MgSc2Se4 [R-3m]; rVV10; electron effective mass m* 1.91 m₀
Lu2MoO6 [I-42m, No. 121]; TM; electron effective mass m* 2.42 m₀
Li2CS3 [P21/m, No. 11]; r²SCAN+D3(BJ) (remark: doubtful); electron effective mass m* 1.12 m₀
MgSeO4 [I-4]; LDA; electron effective mass m* 0.65 m₀
RbLi2PBr6 [R-3, No. 148]; r2SCAN (remark: doubtful); electron effective mass m* 1.02 m₀
Pb6HgS6Se [R3m, No. 160]; r²SCAN+rVV10; electron effective mass m* 0.93 m₀
Al5P3O3 [Pmm2]; HSE06; electron effective mass m* 0.39 m₀
BaMgAu2V2O8 [P-3, No. 147]; r²SCAN+D3(BJ)-ATM; electron effective mass m* 0.84 m₀